DFT (r2SCAN) predicts that a neutral Ni monovacancy (VNi) in hexagonal CuNi$_{2}$Ru (space group P$\bar{6}$m2) (36-atom host supercell) has a density of states within about 0.4 eV of the Fermi energy of 1.124 states/eV per atom.